DFT results

A V_{O}⁰ center in Ba2ZrTiO6 (Fm-3m) (30-atom cell) was studied in HSEsol (remark: doubtful), where its net spin moment of the cell equals 0.500 μB and its largest spin moment on one atom equals 0.186 μB.
HfWN2 (10-10) (P-3m1) (10.1 Å film) was studied in GGA-PBE (remark: doubtful: it includes the strain energy of another functional's geometry), where its surface energy equals 0.1 J/m2.
NaHfGa8 (C2/m) was studied in GGA-PBE, where its density of states within about 0.2 eV of the Fermi level equals 0.333 states/eV per atom.
Cd4Se2STe (Pmm2) was studied in PET-MAD-S 1.6 (machine-learned potential), where its volume equals 29 Å³/atom.
AlGaB2As4 (P-42m) was studied in PET-MAD-S 1.6 (machine-learned potential), where its transverse speed of sound in a polycrystal equals 3.719 km/s and its elastic Debye temperature equals 466.3 K.
ordered W0.5Mo0.5N (P63/mmc) was studied in GGA-PBEsol, where its density of states within about 0.4 eV of the Fermi level equals 0.401 states/eV per atom.
Within LDA, a Zr_{Ti} center in L12 TiZn3 (12.5% Zr) is found to have a density of states within about 0.4 eV of the Fermi level of 0.710 states/eV per atom.
A V_{As}⁰ center in rocksalt yttrium monoarsenide (Fm-3m) (32-atom cell, Y-rich) was studied in GGA-PBEsol, where its formation energy equals 0.1 eV.
Within GGA-PBEsol, Hf2TiVN4 (P2/m) is found to have a density of states within about 0.4 eV of the Fermi level of 0.367 states/eV per atom and a largest spin moment on one atom of 1.224 μB.
Within GGA-PBEsol, Zn5CdS6 (P31m) (remark: doubtful: it includes the strain energy of another functional's geometry) is found to have a formation energy of -0.8 eV/atom.
A P_{S} center (6-fold site) in a sheet of GeBi2S2Te2 (1 in 8) was studied in GGA-PBEsol, where its substitution energy equals 1.2 eV.
The (11-20) surface plane of greenockite (cadmium monosulfide) (6.2 Å film) was studied in GGA-PBE (remark: doubtful: it includes the strain energy of another functional's geometry), where its surface energy equals 0.3 J/m2.
Within PW91, FeAg (P4/mmm) is found to have a density of states within about 0.4 eV of the Fermi level of 0.887 states/eV per atom, a spin polarisation near the Fermi level of -65.82 %, a largest spin moment on one atom of 2.827 μB, a Drude plasma energy (mean over directions) of 6.723 eV, a Drude plasma energy (in the basal plane) of 6.685 eV and a Drude plasma energy (along c) of 6.798 eV.
ordered Ga0.6Al0.4Sb (11-20) (R3m) (4.4 Å film) was studied in PET-OMat-S (machine-learned potential), where its surface energy equals 0.4 J/m2.
Within r2SCAN+rVV10, NiRu (1 1 0) (P4/mmm) (10.9 Å film) is found to have a work function of 5.0 eV.
Within LDA, a Sn_{Al} center (next to 2 As and 2 P) in ordered AlP0.25As0.75 (Amm2) (1 in 32) (remark: doubtful: it includes the strain energy of another functional's geometry) is found to have a substitution energy of 1.6 eV.